DFT results

compound, system, functional, remark, vertical photoionization energy (electron release from charge -4) [eV]
monoclinic HfO2, "Rh-for-Hf substitution, overall spin moment 0 μB when the defect charge is -3, 1 μB when it is -4, metastable arrangement when it is -3", DD-r²SCAN, a lower electronic state was found; one charge is never the lowest (negative U); such values missed their lab check, 2.87